{"compound": "amorphous In-Ga-Zn oxide (In:Ga:Zn = 2:1:1)", "system": "Zn atom (bonded to 4 O; 2.85 Å from the defect) at interstitial H (charge -1; as H on metal; nearest metals Zn at 1.6 Å, In at 2.0 Å, In at 2.4 Å, Zn at 2.8 Å and Ga at 3.7 Å)", "method": "r2SCAN", "remark": "not checked against measurements; a learned potential made the glass; usually not the lowest form at this charge; includes a lasting rearrangement of the glass; without the cell's charged background, about 0.2 eV higher per unit of positive charge; with the core hole its sign may differ", "initial-state Zn 1s binding-energy shift (relative to its element's mean in the defect-free film) [eV]": -0.15, "initial-state Zn 1s binding-energy shift (relative to the same atom without the defect) [eV]": -0.32}
{"compound": "amorphous phase of In-Ga-Zn-O with 2:3:1 cation stoichiometry", "system": "Zn atom (bonded to 4 O; to 5 O without the defect; 3.38 Å from the defect) at an O vacancy (charge 0; the missing O was bonded to 2 In and 1 Ga; nearest metals In at 2.2 Å, In at 2.3 Å, Ga at 2.9 Å, In at 3.0 Å and Zn at 3.4 Å)", "method": "r2SCAN", "remark": "not checked against measurements; a learned potential made the glass; it may ionize in a larger cell; with the core hole its sign may differ", "initial-state Zn 1s binding-energy shift (relative to its element's mean in the defect-free film) [eV]": 0.40, "initial-state Zn 1s binding-energy shift (relative to the same atom without the defect) [eV]": -0.14}
{"compound": "amorphous phase of In-Ga-Zn-O with 1:3:6 cation stoichiometry", "system": "Zn atom (bonded to 4 O; 2.86 Å from the defect) at an O vacancy holding one H (charge -1; as H on metal; the missing O was bonded to 2 Ga and 1 Zn; nearest metals Ga at 1.8 Å, Zn at 2.0 Å, Ga at 2.4 Å, Zn at 2.5 Å and Zn at 3.1 Å)", "method": "r2SCAN", "remark": "not checked against measurements; a learned potential made the glass; it may ionize in a larger cell; metals trap two of the electrons, and in HSE06 such forms are almost never as stable as charge +1; without the cell's charged background, about 0.2 eV higher per unit of positive charge; with the core hole its sign may differ", "initial-state Zn 1s binding-energy shift (relative to its element's mean in the defect-free film) [eV]": 0.10, "initial-state Zn 1s binding-energy shift (relative to the same atom without the defect) [eV]": 0.06}
{"compound": "amorphous In-Zn mixed oxide with a molar In-to-Zn ratio of 1:3", "system": "Zn atom (neighbours O at 1.93, 1.96, 2.16 and 2.30 Å; H at 1.63 Å; nearest metal Zn at 2.55 Å; 1.63 Å from the defect) at interstitial H (charge -1; as H on metal; nearest metals Zn at 1.6 Å, Zn at 1.8 Å, Zn at 1.8 Å, Zn at 2.5 Å and Zn at 3.3 Å)", "method": "r2SCAN", "remark": "not checked against measurements; a learned potential made the glass; usually not the lowest form at this charge; without the cell's charged background, about 0.2 eV higher per unit of positive charge; with the core hole its sign may differ", "initial-state Zn 1s binding-energy shift (relative to its element's mean in the defect-free film) [eV]": 0.43, "initial-state Zn 1s binding-energy shift (relative to the same atom without the defect) [eV]": 0.15}
{"compound": "amorphous InGaZnO4 of low density (5.53 g/cm³)", "system": "Zn atom (with a share of the trapped electrons; neighbours O at 1.90 and 1.94 Å; nearest metal Ga at 2.57 Å; 1.44 Å from the defect) at an O vacancy (charge 0; the missing O was bonded to 1 In, 1 Ga and 1 Zn; nearest metals Zn at 1.4 Å, Ga at 1.7 Å, In at 1.9 Å, Zn at 2.8 Å and Zn at 3.4 Å)", "method": "r2SCAN", "remark": "not checked against measurements; a learned potential made the glass; with the core hole its sign may differ", "initial-state Zn 1s binding-energy shift (relative to its element's mean in the defect-free film) [eV]": 1.22, "initial-state Zn 1s binding-energy shift (relative to the same atom without the defect) [eV]": 1.27}
{"compound": "amorphous Ga-Zn oxide (Ga:Zn = 1:1)", "system": "Zn atom (bonded to 4 O; 3.27 Å from the defect) at interstitial H (charge -1; as H on metal; nearest metals Zn at 1.6 Å, Ga at 2.6 Å, Zn at 2.6 Å, Zn at 3.0 Å and Ga at 3.1 Å)", "method": "r2SCAN", "remark": "not checked against measurements; a learned potential made the glass; usually not the lowest form at this charge; without the cell's charged background, about 0.2 eV higher per unit of positive charge; with the core hole its sign may differ", "initial-state Zn 1s binding-energy shift (relative to its element's mean in the defect-free film) [eV]": 0.15, "initial-state Zn 1s binding-energy shift (relative to the same atom without the defect) [eV]": -0.23}
{"compound": "amorphous phase of In-Ga-Zn-O with 3:1:2 cation stoichiometry", "system": "Zn atom (bonded to 5 O; to 6 O without the defect; 2.53 Å from the defect) at an O vacancy holding one H (charge +1; as H on metal; the missing O was bonded to 1 In and 3 Zn; nearest metals Zn at 2.0 Å, In at 2.1 Å, Zn at 2.4 Å, Zn at 2.5 Å and Zn at 3.4 Å)", "method": "r2SCAN", "remark": "not checked against measurements; a learned potential made the glass; without the cell's charged background, about 0.2 eV higher per unit of positive charge; with the core hole its sign may differ", "initial-state Zn 1s binding-energy shift (relative to its element's mean in the defect-free film) [eV]": -0.01, "initial-state Zn 1s binding-energy shift (relative to the same atom without the defect) [eV]": 0.33}
{"compound": "amorphous Ga-Zn oxide (Ga:Zn = 1:2)", "system": "Zn atom (bonded to 4 O; 3.28 Å from the defect) at interstitial H (charge +1; as a hydroxyl; nearest metals Ga at 2.4 Å, Zn at 2.5 Å, Zn at 2.6 Å, Ga at 2.8 Å and Zn at 3.1 Å)", "method": "r2SCAN", "remark": "not checked against measurements; a learned potential made the glass; without the cell's charged background, about 0.2 eV higher per unit of positive charge; with the core hole its sign may differ", "initial-state Zn 1s binding-energy shift (relative to its element's mean in the defect-free film) [eV]": 0.06, "initial-state Zn 1s binding-energy shift (relative to the same atom without the defect) [eV]": 0.01}